| Compound | Space group | System | Method | Magnetization M [μB/atom] |
|---|---|---|---|---|
| VNbO4 | Pbcn | (010) surface, 11.5 Å film | DFT-HSE06 | 0.33 |